DFT results

Within r2SCAN+SOC, a Mg substitutional on Zn (MgZn) (9-fold site) in monoclinic Y3Zn4Al7 (space group C2/m) (1 of 12 replaced) is found to have a density of states N(E) averaged over approximately E_F ± 0.4 eV of 0.337 states/eV per atom.